Calculated properties

crystal & system & method & remark & energy relative to the wurtzite phase [meV per formula unit] \\
\hline
B3 (zinc blende) GaN substitutionally doped with 2.08 cation% Zn and 2.08 anion% O & no applied stress, one SQS realization with cell contents Ga$_{47}$ZnN$_{47}$O & PBEsol & not checked against measurements & 11.7 \\
layered hexagonal polymorph of GaN (kept unbuckled) with beryllium on 6.25% of the metal sites and 2.08% of the nitrogen sites vacant for charge balance & no applied stress, one SQS realization with cell contents Ga$_{45}$Be$_3$N$_{47}$ & HSE06 on r2SCAN+rVV10 geometries & not checked against measurements & 449.5 \\